RPBE gives S substituting for N in Zr2CN [Pmmm] (under +3% of biaxial strain in the (100) plane ({110} on the underlying cubic axes), 1 in 8) (remark: doubtful: it includes the strain energy of another functional's geometry) a ΔE_sub of 1.31 eV.
DFT (LDA) predicts that substitutional phosphorus on the germanium site in Si2CGe [P-4m2] (substituted fraction x = 1/8) (remark: doubtful: it includes the strain energy of another functional's geometry) has a ΔE_sub of -0.56 eV.
rev-vdW-DF2 gives substitutional chlorine on the sulfur site (site 2 of 3) in WMoS3Te [P3m1] (substituted fraction x = 1/12) a ΔE_sub of 1.03 eV.
DFT-PBE predicts that substitutional cobalt on the nickel site in FeNiB2 [Amm2] (substituted fraction x = 1/6) has a ΔE_sub of -0.27 eV.